| Compound | Space group | Functional | Result |
|---|---|---|---|
| InCl | Cmcm, orthorhombic | HSE06 | calculated bandgap in the monolayer limit 3.62 eV |
| Zr2Se3S3 | Pm, monoclinic | HSE06 | calculated bandgap in the monolayer limit 1.34 eV |
| PtSeO3 | C2/m | HSE06 | calculated bandgap in the monolayer limit 1.57 eV |
| BiScBr6 | C2, monoclinic | HSE06 | calculated bandgap in the monolayer limit 4.34 eV |
| VSiTe3 | P-1, triclinic | HSE06 | calculated bandgap in the monolayer limit 0.91 eV |
| ZnIn2SeS3 | P2/m, monoclinic | HSE06 | calculated bandgap in the monolayer limit 2.40 eV |
| CrTiTe4 | C2/m, monoclinic | r²SCAN+rVV10 | calculated bandgap in the monolayer limit 0.00 eV |
| PtO2 | R-3m, rhombohedral | HSE06 | calculated bandgap in the monolayer limit 3.47 eV |
| YBr3 | R-3, rhombohedral | HSE06 | calculated bandgap in the monolayer limit 5.32 eV |
| Ba2SrPt | Cmmm, orthorhombic | r²SCAN+rVV10 | calculated bandgap in the monolayer limit 0.00 eV |
| Pd2VSe3 | P21/m, monoclinic | r²SCAN+rVV10 | calculated bandgap in the monolayer limit 0.00 eV |
| BSe | Fmm2, orthorhombic | HSE06 | calculated bandgap in the monolayer limit 3.47 eV |
| ZrSnSe2S2 | Pmn21, orthorhombic | HSE06 | calculated bandgap in the monolayer limit 0.65 eV |
| InSBr | P3m1, trigonal | HSE06 | calculated bandgap in the monolayer limit 3.56 eV |
| AlOCl | Pmmn, orthorhombic | r²SCAN+rVV10 | calculated bandgap in the monolayer limit 6.85 eV; calculated lowest single-layer direct bandgap 7.14 eV |
| SnGeS2 | Pm, monoclinic | r²SCAN+rVV10 | calculated bandgap in the monolayer limit 1.88 eV; calculated lowest single-layer direct bandgap 2.22 eV; calculated single-layer band gap including spin-orbit interaction 1.84 eV |
| LaI2F | P63/mmc, hexagonal | HSE06 | calculated bandgap in the monolayer limit 3.78 eV |
| Sn3TeS8 | R-3m, rhombohedral | HSE06 | calculated bandgap in the monolayer limit 1.39 eV |
| SrSn2O3 | Pcca, orthorhombic | HSE06 | calculated bandgap in the monolayer limit 3.41 eV |
| Cu3(SeO3)2Cl2 | C2/m | HSE06 | calculated bandgap in the monolayer limit 3.29 eV |
| ZnWO4 | C2/c | HSE06 | calculated bandgap in the monolayer limit 5.22 eV |
| Te2SO7 | Pmn21, orthorhombic | HSE06 | calculated bandgap in the monolayer limit 4.88 eV |
| SrB2H6 | R3m, rhombohedral | HSE06 | calculated bandgap in the monolayer limit 5.96 eV |
| C8H6CdClN3O3S | P21, monoclinic | HSE06 | calculated bandgap in the monolayer limit 4.83 eV |
| Cu2TiSe3 | P21/m | r²SCAN+rVV10 | calculated bandgap in the monolayer limit 0.31 eV; calculated lowest single-layer direct bandgap 0.33 eV |
| Mg3CoCl8 | R-3m, rhombohedral | HSE06 | calculated bandgap in the monolayer limit 4.51 eV |
| Y(NO3)3 | P21/c | HSE06 | calculated bandgap in the monolayer limit 5.38 eV |
| ZrTi2Se6 | C2/m | HSE06 | calculated bandgap in the monolayer limit 0.46 eV |
| CaSbSe2F | P4/nmm, tetragonal | r²SCAN+rVV10 | calculated bandgap in the monolayer limit 0.00 eV |
| TaNbS4 | Pm, monoclinic | HSE06 | calculated bandgap in the monolayer limit 0.72 eV |
| FeCl3 | P312 | r²SCAN+U+rVV10 | calculated bandgap in the monolayer limit 2.17 eV; calculated smallest vertical gap between same-spin bands of the free-standing layer 2.39 eV |
| Tl4Nb2O7 | P-3m1 | HSE06 | calculated bandgap in the monolayer limit 3.54 eV |